Calculated properties

Crystal  Symmetry  System  Method  Remark  Result
TlGaGe2Te2  R3m  -  DFT-LDA  -  arithmetic mean of the Voigt and Reuss shear moduli 20.47 GPa; VRH Young's modulus 51.01 GPa; C11 79.43 GPa; C12 22.15 GPa; C13 14.93 GPa; C33 48.84 GPa
InAlAsSb  P3m1  -  DFT-LDA  doubtful: it includes the strain energy of another functional's geometry  formation energy per atom -0.22 eV atom⁻¹
delafossite LaCuO2  R-3m  neutral La-on-Cu antisite, 32-atom cell  DFT (PBE)  -  average outward displacement of the defect's nearest neighbors 0.335 Å; largest host-atom relaxation distance 0.335 Å
(0 0 1)-oriented TiNiGe surface  Pnma  10.6 Å film  vdW-DF-C09  -  theoretical band-gap energy 0.00 eV